Formula; Symmetry; System; Method; Result
MgTi2Pd3; P4/mmm; on the lattice of MgSc2Pd3; r2SCAN; "N(E) within ~0.2 eV of E_F 0.902 states/eV per atom; electron spin polarization in an energy window around E_F 23.09 %; largest single-site spin moment (m_max) 0.580 Bohr magnetons"
FeRhSi2; P4/mmm, tetragonal; -; r2SCAN; "N(E) within ~0.2 eV of E_F 0.386 states/eV per atom; ⟨v_F⟩ 4.609 10⁵ m/s; electron spin polarization in an energy window around E_F 48.74 %; largest single-site spin moment (m_max) 1.335 Bohr magnetons"
Hf2SnSe4Te2; P3m1; on the lattice of Hf2TiSe4Te2; PBEsol; N(E) within ~0.2 eV of E_F 0.232 states/eV per atom
TiWPtAl5; Pmm2; -; mBEEF; N(E) within ~0.2 eV of E_F 0.519 states/eV per atom
Y2ZrAl6; P6/mmm, hexagonal; using the Sc2ZrAl6 cell parameters; HSE06; N(E) within ~0.2 eV of E_F 0.253 states/eV per atom
CoAlSi; F-43m, cubic; -; HSE06; "N(E) within ~0.2 eV of E_F 0.456 states/eV per atom; ⟨v_F⟩ 8.060 10⁵ m/s"
RuPt; P4/mmm; +4.5% shear strain between [100] and [001]; PBEsol; "N(E) within ~0.2 eV of E_F 1.379 states/eV per atom; ⟨v_F⟩ 4.856 10⁵ m/s; energy difference ΔE with respect to the unstrained lattice 19.60 meV/atom; shearing stress 9.822 GPa"
YPd2Al; P6_3/mmc, hexagonal; under an applied pressure of 6 GPa; OFR2; N(E) within ~0.2 eV of E_F 0.549 states/eV per atom
In4BiSb2Se; I-42m, tetragonal; (100) in-plane biaxial strain of +2%; rev-vdW-DF2; N(E) within ~0.2 eV of E_F 0.268 states/eV per atom
Ti2Au; I4/mmm, tetragonal; -; PBEsol; "N(E) within ~0.2 eV of E_F 0.505 states/eV per atom; ⟨v_F⟩ 3.672 10⁵ m/s; Voigt–Reuss–Hill shear modulus 55.86 GPa; Young's modulus (Voigt–Reuss–Hill average) 149.1 GPa; second-order elastic constant C11 222.0 GPa; second-order elastic constant C12 85.66 GPa"
TiTa2NbC2; Pm, monoclinic; -; HISS; N(E) within ~0.2 eV of E_F 0.372 states/eV per atom
LaScZn2; P4/mmm; -; r2SCAN; "N(E) within ~0.2 eV of E_F 0.964 states/eV per atom; ⟨v_F⟩ 2.906 10⁵ m/s; orientationally averaged unscreened plasma frequency 3.967 eV; ω_p (basal plane) 4.350 eV; Drude ħω_p (c-axis component) 3.061 eV; orientation-averaged ρλ product 12.34 10⁻¹⁶ Ω m²"
ordered GaSb0.75P0.25; P-43m, cubic; uniaxial [111] strain of -3%; PBEsol; "N(E) within ~0.2 eV of E_F 0.036 states/eV per atom; energy difference ΔE with respect to the unstrained lattice 7.566 meV/atom; σ_uniaxial (tensile > 0) -3.082 GPa"
WTlOBr4; C2/m, monoclinic; +1.6% biaxial strain in (100), no Poisson relaxation; r2SCAN; N(E) within ~0.2 eV of E_F 0.878 states/eV per atom
InGa3AsBi3; R3m, rhombohedral; using the InGa3AsSb3 cell parameters; r2SCAN+SOC; N(E) within ~0.2 eV of E_F 0.073 states/eV per atom
Zr2NiGe; P21/m; -; HSEsol; N(E) within ~0.2 eV of E_F 0.629 states/eV per atom